Computed values

Compound  Space group  System  Functional  Remark  Substitution energy E_sub [eV]
MnFeCo2Ni4  C2/m  Re substituting for Mn, 1 in 4  PBEsol  -  0.1
ordered W0.75Mo0.25S1.75Te0.25  P3m1  Se at the Te position (Se_{Te}), sublattice concentration 1/4  r2SCAN+rVV10  -  -1.3
ordered PdTeSe0.5S0.5  -  B at the Se position (B_{Se}) in a sheet, sublattice concentration 1/4  HSE06+D3(BJ)  doubtful: it includes the strain energy of another functional's geometry  3.0
Ga1 Se1 Zr1  P4/nmm  S at the Se position (S_{Se}), sublattice concentration 1/8  r2SCAN  -  -0.4
ordered HgSe0.25Te0.75  Pmn21  P at the Se position (P_{Se}), sublattice concentration 1/4  r2SCAN+SOC  -  1.1
In1 S1 Sb1 Sn1  R3m  Mg at the In position (Mg_{In}), sublattice concentration 1/8  PET-OMAD-S (machine-learned potential)  -  -0.7
Cr1 Ru1 Ta2  Fm-3m  Au at the Ru position (Au_{Ru}), sublattice concentration 1/8  r2SCAN+rVV10  -  2.3
Sc2Ru3Sn  P-3m1  Ag substituting for Ru (next to 6 Sc and 2 Sn), 1 in 18  HSE06  doubtful  0.5
ZnSnSb2  I-42d  Cu substituting for Sn, 1 in 8  SevenNet-0 (machine-learned potential)  -  0.9
Cd5 Hg1 Se6  Cm  I at the Se position (I_{Se}) (site 4 of 6), sublattice concentration 1/18  MS0  doubtful: it includes the strain energy of another functional's geometry  0.9
Al2 C1 N1 Sc6  I4/mmm  Zn at the Al position (Zn_{Al}), sublattice concentration 1/6  PBEsol  -  0.6
Ag1 In3 Ir2 Y3  P31m  Pd at the Ir position (Pd_{Ir}), sublattice concentration 1/6  rev-vdW-DF2  doubtful: it includes the strain energy of another functional's geometry  -0.5
MgTi5N6  C2/m  Bi substituting for Ti (site 1 of 3), 1 in 15  PBEsol  -  9.1
Bi2 Ru1 Zr6  P31m  Nb at the Zr position (Nb_{Zr}) (14-fold site), sublattice concentration 1/18  PET-OMAD-S (machine-learned potential)  -  0.7
Sc2Cu3Ga  R-3m  Cd substituting for Ga, 1 in 4  PBEsol  -  1.2
Co2 Ga1 Ir1  F-43m  Zn at the Co position (Zn_{Co}) (next to 4 Co and 4 Ir), sublattice concentration 1/16  PBEsol  -  -0.6
dipalladium silicide  P31m  Co at the Pd position (Co_{Pd}) (4-fold site), sublattice concentration 1/18  PET-OMat-S (machine-learned potential)  -  0.5
In1 Pd4 Sc2 Zn1  R-3m  Ta at the Sc position (Ta_{Sc}), sublattice concentration 1/8  HSE06  -  2.1
Ir1 Pd1 Ti6  Pm-3  Cu at the Ir position (Cu_{Ir}), sublattice concentration 1/4  optB88-vdW  doubtful: it includes the strain energy of another functional's geometry  2.0
ordered Ga0.5Al0.5P0.25As0.75  Fmm2  Si at the As position (Si_{As}) (site 1 of 2), sublattice concentration 1/12  LDA  doubtful: it includes the strain energy of another functional's geometry  1.8
Mn1 Na1 O4 Rb2  P21/m  S at the O position (S_{O}) (site 1 of 3), sublattice concentration 1/16  LDA  doubtful: it includes the strain energy of another functional's geometry  2.3
ordered In0.5Ga0.5P0.5Sb0.5  P3m1  Te at the Sb position (Te_{Sb}), sublattice concentration 1/9  r2SCAN  doubtful  0.3
TaSe2  P-6m2  Nb substituting for Ta (site 1 of 3), 1 in 12  HSE06+D3(BJ)  doubtful: it includes the strain energy of another functional's geometry  -0.1
Al4P3As  P3m1  Si substituting for As, 1 in 4  rMS-RPBEl  -  2.2